Crystal	Space group	System	Method	Remark	Calculated energy band gap [eV]	experimental value
tetragonal Cs2In3	I4/mmm	-	PBEsol	-	0.0	-
monoclinic Ba4SrCaO6	C2/m	-	PBEsol	-	2.0	-
monoclinic CsAlTe2	C2/c	-	HSE06	-	2.8	-
monoclinic Pb4CdSeS2Te2	C2/m	-	HLE16	-	1.5	-
Pt2AgTe3	P-3m1	(0001) surface, 5.2 Å film	HSE06	-	0.8	-
hexagonal HfRu6Zn	P-6m2	-	WC	-	0.0	-
BaBi2O4	R-3m	sheet, 1 layer	HSE06+D3	-	3.8	-
A15 Fe	Pm-3n	(001) surface, 5.0 Å film	HSE06	-	0.0	bulk Fe (Im-3m): band gap = 0 eV (a metal, no gap)
monoclinic SrCuInS3	P21/m	(001) surface, 8.1-Å-thick slab	HISS	-	1.9	-
YbCu2Si2	-	(100) film, about 8 Å thick	HSE06	-	0.0	-
tetragonal neodymium oxybromide (NdOBr)	P4/nmm	-	HISS	-	0.0	-
tetragonal ScRuCoP2	I-4m2	(100) surface, 5.7-Å-thick slab	MS0	-	0.0	-
orthorhombic sodium tetrafluoroaluminate (NaAlF4)	Cmcm	-	HSEsol	-	9.1	-
tetragonal LaRuGe3	I4mm	-	HSE06	-	0.0	-
orthorhombic ZrWGe	Pnma	(100) surface, 14.0-Å-thick slab	vdW-DF3-opt1	-	0.0	-
KNaLa2Sn4O12	I4/mmm	-	HSE06@PBE	-	3.3	-
rhombohedral MgMn2F6	R-3	(0001) surface, 5.1-Å-thick slab	GW (G0W0@r²SCAN)	doubtful	8.1	-
PdAgO2	C2/m	(100) surface, 11.5 Å film	HSE06	-	1.3	-
monoclinic Pd2Ge2SeS	P21	-	mBJ	doubtful: the gap is so narrow that the bands may be crossed or inverted	0.0	-
rhombohedral In8GaSn6	R-3	-	HISS	-	0.0	-
W3GeSi5	-	slab model of the (110) surface, thickness ≈ 9 Å	BEEF-vdW	-	0.0	-
orthorhombic LaPdGaAl2	Imm2	(100) surface, 8.6-Å-thick slab	LDA	-	0.0	-
orthorhombic ScPtGe	Pnma	-	r²SCAN	-	0.0	-
Mn2FeGe	-	slab model of the (110) surface, thickness ~8 Å, V replacing the outermost Mn atoms	PBEsol	-	0.0	-
orthorhombic Ti3Nb3Ge4	Amm2	-	LDA	-	0.0	-
monoclinic V4Rh	C2/m	(001) surface, 15.7-Å-thick slab	HISS	-	0.0	-
orthorhombic LaScC	Pmmn	(010) surface, 13.7-Å-thick slab	vdW-DF3-opt1	-	0.0	-
MgZnSi2P4	I-4	-	LDA	-	1.2	-
orthorhombic Ti5NbIr6	Immm	(001) surface, 12.2-Å-thick slab	HSE06	-	0.0	-
tetragonal RuCoNi	I4mm	-	PBEsol+DMFT	-	0.0	-
GaB2P2Sb	P3m1	(11-20) surface, 7.2 Å film	HSE06	-	0.9	-
Nb	Cccm	(001) surface, 21.6 Å film	PBEsol	-	0.0	bulk Nb (Im-3m): band gap = 0 eV (a metal, no gap)